substitutional F on the O site in amorphous In-Zn-O (In:Zn = 1:5) / HSE06 (remark: a learned potential made the glass; not checked against measurements; the sites that gave a value needn't be typical; some of the neutral vacancies are shallow in r2SCAN, and may ionise in a larger cell) / standard deviation over sites of the Fermi level, counted upwards from the conduction band minimum, at which the ion takes two electrons and parts into a neutral O vacancy and a distant ion (charge +1): 0.28 eV
substitutional Cl on the O site in amorphous In-Zn-O (In:Zn = 2:1) / HISS (remark: a learned potential made the glass; not checked against measurements; the sites that gave a value needn't be typical; some of the neutral vacancies are shallow in r2SCAN, and may ionise in a larger cell) / standard deviation over sites of the Fermi level, counted upwards from the conduction band minimum, at which the ion takes two electrons and parts into a neutral O vacancy and a distant ion (charge +1): 0.20 eV
Cl_O defect in amorphous Ga2O3 / HSE06 (remark: a learned potential made the glass; not checked against measurements) / standard deviation over sites of the Fermi level, counted upwards from the conduction band minimum, at which the ion takes two electrons and parts into a neutral O vacancy and a distant ion (charge +1): 0.16 eV
Cl_O defect in melt-quenched amorphous InGaZnO4 (quench rate: 270 K/ps) / HISS (remark: a learned potential made the glass; not checked against measurements) / standard deviation over sites of the Fermi level, counted upwards from the conduction band minimum, at which the ion takes two electrons and parts into a neutral O vacancy and a distant ion (charge +1): 0.39 eV
chlorine-on-oxygen substitutional defect in amorphous indium-gallium-zinc oxide (In:Ga:Zn molar ratio of 1:4:1) / HSE06 (remark: a learned potential made the glass; not checked against measurements; the sites that gave a value needn't be typical; some of the neutral vacancies are shallow in r2SCAN, and may ionise in a larger cell) / standard deviation over sites of the Fermi level, counted upwards from the conduction band minimum, at which the ion takes two electrons and parts into a neutral O vacancy and a distant ion (charge +1): 0.24 eV